DFT results

K<sub>2</sub>CdSnBr<sub>6</sub> (R3); DFT-PBEsol; reciprocal of the direction-averaged inverse hole effective mass: 0.741 m₀; G<sub>VRH</sub>: 6.70 GPa; Hill Young's modulus E<sub>H</sub>: 18.40 GPa; C<sub>11</sub>: 37.27 GPa; C<sub>12</sub>: 23.98 GPa
ordered Hf<sub>0.5</sub>Ti<sub>0.5</sub>S<sub>2</sub> (C2/m); r²SCAN+D3(BJ); reciprocal of the direction-averaged inverse hole effective mass: 0.648 m₀
ordered MgS<sub>0.25</sub>Se<sub>0.75</sub> (Amm2); DFT-r2SCAN; reciprocal of the direction-averaged inverse hole effective mass: 0.608 m₀
ordered Sn<sub>0.5</sub>Si<sub>2.5</sub>N<sub>4</sub> (F-43m); DFT-PBEsol; reciprocal of the direction-averaged inverse hole effective mass: 0.868 m₀; G<sub>VRH</sub>: 184.1 GPa; Hill Young's modulus E<sub>H</sub>: 451.6 GPa; C<sub>11</sub>: 425.1 GPa; C<sub>12</sub>: 200.6 GPa